Simulation summary

Formula  System  Method  Remark  Common logarithm of k_des in s⁻¹ for the volatile product at 250 °C
methylated amorphous SiO2 with 2.8 Si-CH3/nm² and 1.4 OH/nm² (model of SiOCH)  reaction O-H* + AsH3 → O-AsH2* + H2, cell footprint 1.45 nm², gas pressure set to 10 Pa  transition-state theory on ωB97M-V//r²SCAN+rVV10  not checked against measurements; one patch of a glass that a learned potential made; the slab may have a lower form  12.4